{"formula": "a free-standing (210) film of 7 cation layers cut from antipolar orthorhombic (Pbca) ZrO2", "case": "indexed on a 10.1 × 5.3 × 5.1 Å cell, bare", "xc": "r2SCAN+rVV10", "remark": "the same calculation in HSE06 missed its lab check; the k-mesh can miss a band edge", "E_vac − E_VBM(bulk) on the side with the higher vacuum level [eV]": 6.38, "ionisation energy from the bulk band edge (face with the lower vacuum level) [eV]": 6.25}
{"formula": "unsupported 6-cation-layer Hf0.5Zr0.5O2 (001) slab cleaved from the monoclinic P21/c phase", "case": "layered Hf/Zr ordering, 2 adsorbed HF per face, 27 Å² surface cell", "xc": "r2SCAN+rVV10", "remark": "the same calculation in HSE06 missed its lab check; sensitive to the arrangement of H; the k-mesh can miss a band edge", "E_vac − E_VBM(bulk) on the side with the higher vacuum level [eV]": 7.99, "ionisation energy from the bulk band edge (face with the lower vacuum level) [eV]": 6.75}